| compound | space group | method | remark | mean distance from the Pd site to its 12 nearest neighbours [Å] |
|---|---|---|---|---|
| Co$_2$Ni$_2$PdPt$_5$ | P2/m, monoclinic | PBEsol | - | 2.697 |
| Co$_2$MnPd$_8$ | C2/m, monoclinic | PBEsol | - | 2.703 |
| Pd$_8$Sn$_3$ | C2/m, monoclinic | PBEsol | - | 2.825 |
| Fe$_2$MnPd$_2$Pt | C2/m, monoclinic | PBEsol | - | 2.689 |
| Mn3Fe3Pd2Ni4 | P2/m | PBEsol | - | 2.613 |
| CuPdRh$_6$ | C2/m, monoclinic | r²SCAN | - | 2.699 |
| Au$_4$Mn$_2$Pd$_3$ | C2/m, monoclinic | r²SCAN | not the ground state | 2.829 |
| Au$_5$Pd | C2/m, monoclinic | r²SCAN | - | 2.876 |
| Co$_4$Pd$_4$W | Cm, monoclinic | PBEsol | - | 2.651 |
| Fe$_4$PdPt$_3$ | C2/m, monoclinic | PBEsol | - | 2.663 |
| Co$_3$FeNi$_6$Pd$_4$ | Pm, monoclinic | r²SCAN | - | 2.621 |
| Ni$_2$Pd$_2$W | C2/m, monoclinic | r²SCAN | - | 2.671 |
| Co$_2$Ni$_5$Pd$_5$ | C2/m, monoclinic | r²SCAN | - | 2.623 |
| MnPd$_6$Rh$_2$ | C2/m, monoclinic | PBEsol | not the ground state | 2.723 |
| Co$_{10}$CuPd | Cm, monoclinic | PBEsol | - | 2.516 |
| Ni$_4$PdPt$_2$ | C2/m, monoclinic | PBEsol | - | 2.686 |